Computed values

Calculations on Ta4N5 [I4/m] with PBE yield an atomic volume of 11.3 Å³/atom.
Calculations on trigonal Bi₂Ge₂TeSe₂S₂ [No. 164] with r²SCAN+D4 yield an atomic volume of 26.0 Å³/atom.